crystal	space group	case	method	remark	result
La₂Na₂SbCl₅	I4/mmm	at 2 GPa	r2SCAN+D3(BJ)	-	a-axis lattice constant 5.989 Å; c-axis length 17.28 Å; calculated density 3.336 g cm⁻³; mean distance to the closest neighbouring atom 2.842 Å; smallest first-neighbour distance of lanthanum 2.725 Å; d_max from La to its first coordination shell 2.995 Å
MgAu₂SiSeTe₃	P1	-	HSE06	doubtful: it includes the strain energy of another functional's geometry	E_form -0.29 eV per atom
MgK₂C₂O₆	R-3m	-	PBEsol	-	E_form -1.99 eV per atom
Pb₂SeTe	-	two-dimensional crystal, on the lattice of Sn2SeTe	PBEsol	-	absorptance of the freestanding film at 589 nm 30.59 %; absorptance of the freestanding film at 193 nm 6.736 %
SnAu₁₄Mn	P4/mmm	-	MACE-MPA-0 (machine-learned potential)	-	average volume per atom 18.3 Å3/atom
AgCaTeBr	R-3m	-	PET-MAD-S 1.6+D3(BJ) (machine-learned potential)	-	elastic constant C44 13.19 GPa; Poisson's ratio νH in the Hill approximation 0.301
PbTl₂Se₃	C2/m	-	PET-OMAD-S (machine-learned potential)	-	compression modulus 46 GPa
C₁₀H₁₂O₈	P-1	at 2 GPa	PBEsol+D3(BJ)	-	calculated electronic band gap 2.89 eV
AlPd₂Pt	Fmmm	-1% uniaxial strain along [100]	MACE-MPA-0 (machine-learned potential)	-	ΔE vs. the undeformed cell 0.350 meV/atom; σ (uniaxial, tension positive) -0.741 GPa
AlInO₃	R3c	-	G0W0+BSE	-	refractive index at 589 nm including excitonic effects 1.944
Hg₂Zn₃MgTe₆	C2	-0.8% biaxial strain in the (001) plane	PBEsol	-	electron effective mass 0.06 m0
HgZn₂CdSe₄	I-4	-	r²SCAN	-	E_form -0.67 eV per atom
Al₅CoNi₄	P4/mmm	-	PET-OMat-S (machine-learned potential)	-	E_form -0.64 eV per atom
2H-CuYO₂	-	+2.4% biaxial strain in the (10-10) plane	GW (G₀W₀@HSE06)	-	calculated Eg^dir 4.333 eV
Zn₂CdMg₃Te₆	Cm	-	r²SCAN	-	average volume per atom 32.2 Å3/atom
In₄Co₃FeTi₈	P1	at 4 GPa	r²SCAN	-	density of states N(E) averaged over approximately EF ± 0.4 eV 0.810 states/eV per atom
CdMgTe₂	Amm2	-	revM11	-	strong-absorption onset (α = 10 μm⁻¹) 6.556 eV; reflectance at 589 nm 10.87 %; refractive index at a wavelength of 589 nm 1.984; k (589 nm) 0.000; refractive index at a wavelength of 193 nm 2.643; k (193 nm) 0.053
RuOCl2	Immm	at 6 GPa	optB88-vdW	-	density of states N(E) averaged over approximately EF ± 0.2 eV 0.258 states/eV per atom; average vF 6.873 10⁵ m/s
Ti2Ir2Zn	P4/mbm	on the lattice of Hf2Ir2Zn	r²SCAN	-	density of states N(E) averaged over approximately EF ± 0.2 eV 0.712 states/eV per atom
In₂YRbI₆	R3	-	SevenNet-l3i5 (machine-learned potential)	doubtful: it relaxed to a cell whose proportions differ from the given one's by over 8%	Voigt–Reuss–Hill shear modulus 1.89 GPa; modulus of elasticity (Hill average) 5.04 GPa; elastic constant C11 7.03 GPa; elastic constant C12 3.85 GPa; elastic constant C13 4.15 GPa; elastic constant C33 6.14 GPa
Co₃Fe₂	P3m1	-2% uniaxial strain along [0001]	r²SCAN	-	magnetization M 2.17 μB per atom
Na2FeBr4	Cmmm	spins parallel	r²SCAN	-	magnetization M 0.57 μB per atom
fcc NpH₂	-	+2.4% biaxial strain in the (001) plane	r²SCAN	not the ground state; doubtful: the cells may be in different spin or electronic states, so their differences needn't come from the stated change	ΔE vs. the undeformed cell -0.334 meV/atom; mean in-plane stress σ∥ (positive = tensile) 1.320 GPa
TaMo2S4	C2/m	on the lattice of VMo2S4	r²SCAN	-	mean distance to the closest neighbouring atom 2.413 Å; mean bond length between the Ta site and its 6 nearest neighbours 2.473 Å